[r2SCAN meta-GGA] PdAl2 in Fm-3m: crystallographic density D_x = 5.19 g/cm^3, formation energy with respect to competing phases = 38 meV atom⁻¹, energy of cohesion = 4.40 eV/atom, D(E_F) = 0.37 per eV per atom
[GW (G0W0 from r2SCAN)] monoclinic scandium oxide fluoride: calculated bandgap energy = 7.5 eV
[r2SCAN meta-GGA] ThSi2-type yttrium disilicide in I41/amd: ratio of the two largest principal plasma energies (smaller/larger) = 0.84, flat-surface absorptance averaged over the solar spectrum = 32 %, −Re(ε)/Im(ε) at a wavelength of 1064 nm = 0.51, optical reflectivity at a wavelength of 1064 nm = 74 %, reflectance difference between polarizations at 1064 nm = 10 points
[HSE06 hybrid DFT] KTiPSe5 in C2/m: calculated smallest direct gap = 1.86 eV
[evGW0 from r2SCAN] SrIn2O4 (strontium indium oxide) in Pnma: E_g^dir (evGW₀) = 4.17 eV [expt.: band gap 3.6 eV (tunnel structure)]
[r2SCAN meta-GGA] Sc8C3N in R-3m: formation energy with respect to competing phases = 2 meV atom⁻¹, D(E_F) = 0.44 per eV per atom
[r2SCAN meta-GGA] FeCo4Al in C2/m: E_f = -0.2 eV/atom
[r2SCAN+rVV10] BiSc3Te3 in P21/m: crystallographic density D_x = 5.89 g/cm^3, formation energy with respect to competing phases = 43 meV atom⁻¹, energy of cohesion = 4.48 eV/atom, D(E_F) = 0.071 per eV per atom